AsGaIn$_2$N$_2$ (Imm2)
functional: PET-OMAD-S+D3(BJ) (machine-learned potential)
Voigt–Reuss–Hill shear modulus: 43.02 GPa
Hill Young's modulus E$_H$: 114.2 GPa
Voigt-Reuss-Hill Poisson ratio ν$_{VRH}$: 0.328
theoretical Vickers hardness (H$_v$, empirical model): 6.497 GPa
polycrystalline longitudinal elastic wave velocity v$_l$: 5.064 km s⁻¹
isotropic aggregate V$_S$: 2.564 km s⁻¹

AuNiSn$_2$ (P3m1)
functional: PET-OMat-S (machine-learned potential)
Voigt–Reuss–Hill shear modulus: 29.72 GPa
Hill Young's modulus E$_H$: 80.25 GPa
elastic constant C$_{11}$: 114.5 GPa
elastic constant C$_{12}$: 73.39 GPa
elastic constant C$_{13}$: 70.88 GPa
elastic constant C$_{33}$: 148.4 GPa

FeMnNi$_2$ (C2/m)
functional: MEAM (force field)
remark: not the ground state
Voigt–Reuss–Hill shear modulus: 65.17 GPa
Hill Young's modulus E$_H$: 173.8 GPa
Voigt-Reuss-Hill Poisson ratio ν$_{VRH}$: 0.334
polycrystalline longitudinal elastic wave velocity v$_l$: 5.646 km s⁻¹
isotropic aggregate V$_S$: 2.820 km s⁻¹
Debye temperature Θ$_D$ from the average sound velocity: 416.6 K

HfSi$_4$Ti$_2$Zr (Pm)
functional: SevenNet-l3i5 (machine-learned potential)
Voigt–Reuss–Hill shear modulus: 76.20 GPa
Hill Young's modulus E$_H$: 194.6 GPa

AgGeKS$_3$ (P2$_1$)
functional: PET-MAD-S 1.6 (machine-learned potential)
Voigt–Reuss–Hill shear modulus: 7.20 GPa
Hill Young's modulus E$_H$: 19.58 GPa
Voigt-Reuss-Hill Poisson ratio ν$_{VRH}$: 0.359
polycrystalline longitudinal elastic wave velocity v$_l$: 3.091 km s⁻¹
isotropic aggregate V$_S$: 1.449 km s⁻¹
Debye temperature Θ$_D$ from the average sound velocity: 165.1 K

Mo3Cr3Ga2 (R32)
functional: PET-OMat-S (machine-learned potential)
Voigt–Reuss–Hill shear modulus: 98.32 GPa
Hill Young's modulus E$_H$: 256.1 GPa
elastic constant C$_{11}$: 341.6 GPa
elastic constant C$_{12}$: 149.4 GPa
elastic constant C$_{13}$: 155.7 GPa
elastic constant C$_{33}$: 338.0 GPa

Se$_5$TeZn$_6$ (P3m1)
functional: Stillinger-Weber (force field)
Voigt–Reuss–Hill shear modulus: 31.01 GPa
Hill Young's modulus E$_H$: 81.52 GPa
elastic constant C$_{11}$: 133.9 GPa
elastic constant C$_{12}$: 60.81 GPa
elastic constant C$_{13}$: 44.48 GPa
elastic constant C$_{33}$: 102.0 GPa

O$_3$PbRu (Pm$\bar{3}$m), lattice parameters set to BaRuO$_3$ values
functional: PET-OMat-S (machine-learned potential)
Voigt–Reuss–Hill shear modulus: 45.42 GPa
Hill Young's modulus E$_H$: 122.2 GPa
elastic constant C$_{11}$: 184.6 GPa
elastic constant C$_{12}$: 105.4 GPa
elastic constant C$_{44}$: 49.80 GPa

AsPSe3 (C2/m)
functional: PBE+D3(BJ)
Voigt–Reuss–Hill shear modulus: 27.29 GPa
Hill Young's modulus E$_H$: 64.65 GPa
Voigt-Reuss-Hill Poisson ratio ν$_{VRH}$: 0.184

SeTe$_2$Zn$_3$ (C222$_1$)
functional: MACE-MPA-0 (machine-learned potential)
Voigt–Reuss–Hill shear modulus: 22.04 GPa
Hill Young's modulus E$_H$: 57.35 GPa
max. Γ phonon freq. (computed cell): 200.7 cm-1
energy relative to the ordered I$\bar{4}$m2 structure: -8.425 meV/atom

galena (lead sulphide), input structure in space group R3m
functional: DFT-PBE
Voigt–Reuss–Hill shear modulus: 29.20 GPa
Hill Young's modulus E$_H$: 73.61 GPa
elastic constant C$_{11}$: 125.3 GPa
elastic constant C$_{12}$: 14.10 GPa
elastic constant C$_{44}$: 18.40 GPa
ΔE relative to the B1 phase: 0.00 meV/atom
observed: shear modulus 34.3 GPa (isotropic-solid value), Young's modulus 70.2 GPa (rock salt, ultrasonic sound velocity), C11 127 GPa (galena, single crystal, 298 K), C12 29.8 GPa (cubic), C44 25 GPa (single crystal)

Hg2SeS (P-4m2)
functional: PBEsol+D3(BJ)
Voigt–Reuss–Hill shear modulus: 12.47 GPa
Hill Young's modulus E$_H$: 35.02 GPa
elastic constant C$_{11}$: 84.58 GPa
elastic constant C$_{12}$: 41.58 GPa
elastic constant C$_{13}$: 56.17 GPa
elastic constant C$_{33}$: 69.95 GPa